* ZrNb3C4 (No. 221): rSCAN calculated VBM–CBM gap 0.00 eV
* ordered Mg0.25Cd0.75S (No. 160): DD-RSH-CAM calculated VBM–CBM gap 3.07 eV
* InGa5Sb6 (No. 146), (0001) plane strained biaxially by -1%: GW (G0W0@r²SCAN) calculated VBM–CBM gap 0.65 eV
* TiPtNiZn (No. 119), ε = -2.25% along [100], all other strain components zero: WC calculated VBM–CBM gap 0.00 eV
* NaLa2TaO6 (No. 14): r²SCAN+D3(BJ)-ATM calculated VBM–CBM gap 4.54 eV
* MgMnP (No. 129): LDA (remark: doubtful: it relaxed to a cell whose proportions differ from the given one's by over 8%) calculated VBM–CBM gap 0.00 eV
* BaCa4Cd (No. 123), (001) plane strained biaxially by +3%: MS-B86bl calculated VBM–CBM gap 0.00 eV
* TiAuIn2 (No. 123): HSE06 calculated VBM–CBM gap 0.00 eV